First-principles data

- monoclinic ZnPt5 (space group C2/m): r²SCAN density of states within about 0.2 eV of the Fermi level 0.968 states/eV per atom
- hexagonal HfNbCGa (space group P6_3mc): GGA-PBEsol density of states within about 0.2 eV of the Fermi level 0.268 states/eV per atom, shear modulus (Hill average) 111.8 GPa, Young's modulus (Hill average) 275.9 GPa, elastic constant C11 320.1 GPa, elastic constant C12 99.07 GPa, elastic constant C13 111.6 GPa
- hexagonal PtCd5 (space group P-6m2): HSE density of states within about 0.2 eV of the Fermi level 0.266 states/eV per atom
- tetragonal TaNb3CN3 (space group P4mm): r²SCAN density of states within about 0.2 eV of the Fermi level 0.390 states/eV per atom
- MoPt2Co (space group P4/mmm): GGA-PBEsol density of states within about 0.2 eV of the Fermi level 1.071 states/eV per atom, mean Fermi velocity 3.252 10⁵ m/s, spin polarisation near the Fermi level -54.35 %, largest spin moment on one atom 1.895 μB, Poisson's ratio (Hill average) 0.272, longitudinal speed of sound in a polycrystal 5.349 km/s
- hexagonal LaTiSi3 (space group P6_3/mmc): HSE (remark: doubtful) density of states within about 0.2 eV of the Fermi level 0.209 states/eV per atom
- La2Pd2GeAs (space group P-6m2), at 2 GPa: r²SCAN+SOC density of states within about 0.2 eV of the Fermi level 0.540 states/eV per atom
- tetragonal CaZnCuGe2 (space group I-4m2): MS-PBEl density of states within about 0.2 eV of the Fermi level 0.197 states/eV per atom
- hexagonal close-packed Rb: HSE density of states within about 0.2 eV of the Fermi level 0.790 states/eV per atom, mean Fermi velocity 8.424 10⁵ m/s
- monoclinic ZrNbAl6 (space group C2/m): HSE density of states within about 0.2 eV of the Fermi level 0.232 states/eV per atom
- rhombohedral P: vdW-DF3-opt1 density of states within about 0.2 eV of the Fermi level 0.147 states/eV per atom
- tetragonal AgLa2Y (space group P4/mmm): OFR2 density of states within about 0.2 eV of the Fermi level 1.175 states/eV per atom
- Mg3TiRh4 (space group R-3m): SCAN density of states within about 0.2 eV of the Fermi level 0.387 states/eV per atom
- orthorhombic VNi5 (space group Cmmm): r²SCAN density of states within about 0.2 eV of the Fermi level 1.072 states/eV per atom
- Sc3Te2Se (space group P-3m1): HSE density of states within about 0.2 eV of the Fermi level 0.617 states/eV per atom, shear modulus (Hill average) 35.62 GPa, Young's modulus (Hill average) 91.97 GPa, elastic constant C11 119.5 GPa, elastic constant C12 42.66 GPa, elastic constant C13 57.56 GPa
- L12-ordered Fe3Pt, -1.5% biaxial strain in the (111) plane: HSE density of states within about 0.2 eV of the Fermi level 0.325 states/eV per atom, spin polarisation near the Fermi level -49.37 %, largest spin moment on one atom 3.302 μB [experimental value: unstrained Fe3Pt (Cu3Au type, Pm-3m): ordered moment = 2.7 μB (for Fe, 4.2 K, atomically ordered)]